First-principles data

A (10-10)-oriented surface of MoCr2 (P63/mmc) (8.2 Å slab) was studied in HSE06, where its density of states within about 0.2 eV of the Fermi level equals 0.671 states/eV per atom.
Within PBEsol, a (10-10)-oriented surface of Zr6AlAs2 (P-62m) (19.0 Å slab) is found to have a density of states within about 0.2 eV of the Fermi level of 0.784 states/eV per atom.
Within HSE06, a (001)-oriented surface of TaPt (Pmma) (10.0 Å slab) is found to have a density of states within about 0.2 eV of the Fermi level of 0.614 states/eV per atom.
A (001)-oriented surface of Sc5Rh6Ga (Immm) (6.7 Å slab) was studied in r2SCAN+SOC, where its density of states within about 0.2 eV of the Fermi level equals 0.548 states/eV per atom.